First-principles data

- Co7 W1 (space group Fm-3m, No. 225): DFT-PBEsol bulk modulus 256 GPa
- As1 La8 P3 Sb4 (space group I4/mmm, No. 139), cell parameters taken from Y8AsP3Sb4: DFT-PBEsol electronic DOS in a window of about ±0.4 eV centered on the Fermi energy 0.209 states/eV per atom
- Pt2 Se4 Te2 Zr1 (space group P3m1, No. 156): r²SCAN+rVV10 electronic DOS in a window of about ±0.2 eV centered on the Fermi energy 0.183 states/eV per atom
- Al1 In1 S2 (space group Cm, No. 8): DFT-PBEsol ΔHf -0.79 eV/atom